fcc Fe in Fm-3m, -1.5% uniaxial strain along [110] by LDA (VWN) → average DOS within approximately ±0.2 eV of the Fermi level 1.163 states/eV per atom, mean magnitude of the group velocity on the Fermi surface 3.295 10⁵ m/s, spin polarization P close to the Fermi level -17.70 %, max. atomic spin moment m<sub>s</sub> 2.432 μ_B; vs observed: unstrained Fe (γ, Fm-3m): ordered moment 0.7 μB (for Fe, neutron diffraction)